Computed values

With r2SCAN on HSE06 geometries, we obtain for the (Ga_In + N_O) complex in bixbyite In2O3 (charge +2, spin 1/2, on the In site with 6 O at a mean 2.19 Å, about C1 symmetry, nucleus: In with 5 O at 2.10 to 2.17 Å, 3.04 Å from the atom with the most spin) a ¹¹⁵In nuclear quadrupole coupling constant of 311 MHz and an atomic spin population (Voronoi partitioning) of 0.010 electrons.